According to LDA, TaNb<sub>2</sub>Si<sub>6</sub> (C222, No. 21) (remark: doubtful: it includes the strain energy of another functional's geometry) has a ΔH<sub>mix</sub> relative to TaSi<sub>2</sub> (P6222) and NbSi<sub>2</sub> (P6222) of -0.775 meV atom⁻¹.